First-principles data

Q: What does optB88-vdW//rev-vdW-DF2 give for CH3C(C)NH_ads on rhodium (111) (remark: the same calculation in rev-vdW-DF2 missed its lab check)?
A: The formation energy relative to CH4(g), NH3(g) and H2(g) is 2.70 eV.

Q: What does rev-vdW-DF2 give for SiOCH(CH2N(CH3)2)(CH3)* on Ni-terminated δ-Ni2Si(100) (b < a < c setting) (remark: this method missed its lab check)?
A: The E_f vs. CH4(g), NH3(g), H2O(g), SiH4(g) and H2(g) is 1.72 eV.

Task: estimate the r2SCAN result for interstitial H in amorphous InGaZnO4 of low density (5.24 g/cm³) (mean over sites, Fermi level at the conduction band minimum, against ½H2) (remark: a learned potential made the glass; not checked against measurements).
Answer: energy required to form the defect in charge state +1 -0.81 eV and formation energy in charge state -1 (hydride configurations only for charge -1) 1.01 eV

Q: What does optB88-vdW//rev-vdW-DF2 give for AlH(acac) adsorbed on Al/Rh-terminated RhAl(110) (acac: acetylacetonate) (remark: the same calculation in rev-vdW-DF2 missed its lab check)?
A: The formation energy referenced to solid Al and gas-phase CH4, H2O and H2 is 1.23 eV.

Task: estimate the r²SCAN+rVV10//rev-vdW-DF2 result for atomic O adsorbed on Ir(111) precovered with 1.9 CH2CHCH2 per nm² (1.03 nm² cell) (remark: the same calculation in rev-vdW-DF2 missed its lab check on clean surfaces).
Answer: formation energy relative to H2O(g) and H2(g) 0.45 eV and change in adsorbate binding energy from the clean surface (positive = weakened, negative = strengthened) 0.03 eV

Task: estimate the RPBE//rev-vdW-DF2 result for CH3CH2CHC adsorbed on the Al-terminated θ-CuAl2(001) surface (remark: the same calculation in rev-vdW-DF2 missed its lab check).
Answer: formation energy relative to CH4(g) and H2(g) 4.31 eV

Task: estimate the HISS result for the peroxide state of self-trapped holes (charge +2) in amorphous In-Zn oxide with cation ratio In:Zn = 1:3 (average for sites at the top of the valence band, Fermi energy at the bottom of the conduction band, relative to the film without the defect) (remark: a learned potential made the glass; not checked against measurements, and a related check on crystals missed).
Answer: energy required to form the defect in charge state +2 3.43 eV

Q: What does HISS give for H_i point defect near the interface of a-HfO2 on a-InGaZn4O7 (within amorphous InGaZn4O7, 0.5 Å off interface 2, attached to 1 O in charge state q = +1, to 2 Zn in charge state q = -1, electron chemical potential at the VBM of a-InGaZn4O7, H2 molecules as reference) (remark: one site in one model; its depth differs with its charge; not checked against measurements)?
A: The formation energy of the -1 charge state is 3.65 eV.

Task: estimate the r²SCAN+rVV10//rev-vdW-DF2 result for CH3C(C)O adsorbed on Co(0001) (remark: the same calculation in rev-vdW-DF2 missed its lab check).
Answer: formation energy relative to CH4(g), H2O(g) and H2(g) 3.92 eV

Q: What does HISS give for N on O's site in amorphous In-Ga-Zn oxide (In:Ga:Zn = 1:1:2) (at an O site originally bonded to Ga at 1.88 Å, Zn at 2.02 Å, Zn at 2.07 Å, Zn at 2.08 Å, Fermi level at the conduction band minimum, against ½N2 and ½O2) (remark: a learned potential made the glass; not checked against measurements, and a related check on crystals missed; one site in one model; may include the glass's own relaxation)?
A: The energy required to form the defect in charge state +1 is 6.85 eV.

Task: estimate the r²SCAN+rVV10//rev-vdW-DF2 result for CH3C(CH3)N adsorbed on Mo(110) (remark: the same calculation in rev-vdW-DF2 missed its lab check).
Answer: formation energy relative to CH4(g), NH3(g) and H2(g) 0.91 eV

Q: What does DD-PBE0 give for interstitial oxygen in amorphous In2O3 (at a site where it rests at charge 0 as a peroxide ion, with O bonded to In at 2.21 Å, In at 2.45 Å, In at 2.57 Å, and O bonded to In at 2.18 Å, In at 2.23 Å, Fermi level at the conduction band minimum, against ½O2) (remark: a learned potential made the glass; not checked against measurements, and a related check on crystals missed; a single hole may be bound too weakly; one site in one model; a lower form of another sort isn't counted)?
A: The energy required to form the defect in charge state -1 is 0.18 eV.

Task: estimate the HSE06 result for the oxygen monovacancy in the near-interface region of nitrogen-incorporated SiO2 on the 4H-SiC polar faces (3.9 Å into the amorphous SiO2 from interface 1, the Si face, (0001), of 4H-SiC against nitrided SiO2, at a site bonded to 2 Si, Fermi level at the VBM of 4H-SiC, against O2 molecules) (remark: one site in one model; not converged with the cell's size; not checked against measurements).
Answer: formation energy of the +2 charge state 5.19 eV

Q: What does r²SCAN+rVV10//rev-vdW-DF2 give for Al(C2H5)F adsorbed on Al/Co-terminated CoAl(110) (remark: the same calculation in rev-vdW-DF2 missed its lab check; the slab's lower magnetic state isn't used)?
A: The formation energy referenced to solid Al and gas-phase CH4, HF and H2 is -1.60 eV.

Task: estimate the r²SCAN+rVV10//rev-vdW-DF2 result for SiH2N(CH3)2 adsorbed on Si-terminated C54-TiSi2(111) (remark: the same calculation in rev-vdW-DF2 missed its lab check).
Answer: formation energy with CH4(g), NH3(g), SiH4(g) and H2(g) as reference species 0.59 eV

Q: What does RPBE//rev-vdW-DF2 give for CH2_ads on ruthenium (10-11) (remark: the same calculation in rev-vdW-DF2 missed its lab check)?
A: The formation energy relative to CH4(g) and H2(g) is 0.71 eV.